PBEsol predicts that rutile-type ZrO$_{2}$ (at 4 gigapascals) has a frequency of the lowest Γ-point optical mode (negative values denote imaginary frequencies) of 88.24 cm^-1, an average lattice thermal conductivity at room temperature of 17.75 W/(m K), a phonon thermal conductivity perpendicular to the c-axis at room temperature of 15.78 W/(m K), a phonon thermal conductivity along the c-axis at room temperature of 21.67 W/(m K) and a directionally averaged lattice thermal conductivity at room temperature without isotope scattering of 17.98 W/(m K). Experimentally, ZrO2 (fluorite, Fm-3m) at ambient pressure has a thermal conductivity of 2.1 W/(m K). Experimentally, ZrO2 (phase not stated) at ambient pressure has a thermal conductivity of 2.1 W/(m K) (ceramic, 298 K) and a thermal conductivity of 0.0195 W/(cm K) (ceramic, 298 K). PBEsol gives Sn$_{2}$GeSi$_{9}$ [P3m1] (+1.2% [0001] uniaxial strain) a density of states N(E) averaged over approximately E$_{F}$ ± 0.4 eV of 0.144 states/eV per atom, an E$_{strain}$ of 1.534 meV/atom and a uniaxial stress (tension positive) of 1.811 GPa. r²SCAN gives V2GaC [R3m] a 300 K lattice-scattering resistivity in the basal plane of 14.42 micro-ohm cm, a c-axis ρ$_{e}$-ph at room temperature of 67.35 micro-ohm cm, an e-ph coupling constant of 0.295 and an electron mean free path at room temperature of 6.709 nm. AM05 gives A15 V3Ga [Pm-3n] (+3% biaxial strain in the (001) plane) (remark: without LO-TO splitting) a highest-frequency Γ mode without LO–TO splitting of 273 cm^-1. HSE06 predicts that Al$_{2}$Pt$_{3}$La [P6/mmm] (strained +6.75% in shear between [0001] and [11$\bar{2}$0]) has a density of states N(E) averaged over approximately E$_{F}$ ± 0.2 eV of 0.300 states/eV per atom, an E$_{strain}$ of 19.45 meV/atom and a shear stress of 5.024 GPa. r²SCAN+rVV10 predicts that B2 InPd (+1% (111) biaxial strain) has a calculated band gap of 0.00 eV. Experiment gives unstrained InPd (B2, Pm-3m) a band gap of 0 eV (a metal, no gap). PBEsol predicts that CuYSe$_{2}$ [C2/m] has a CBM effective mass of 0.68 m_0. r²SCAN gives AlCuMo$_{3}$Nb$_{3}$ [R3] (remark: doubtful) a 300 K lattice-scattering resistivity in the basal plane of 193.8 micro-ohm cm, a c-axis ρ$_{e}$-ph at room temperature of 152.2 micro-ohm cm, an e-ph coupling constant of 1.412 and an electron mean free path at room temperature of 0.929 nm.